Computed values

ATO-type SiO2 at 402 K and 4 bar, 20% Xe in Kr / VASP (PBE-TS) / selectivity factor: 9.11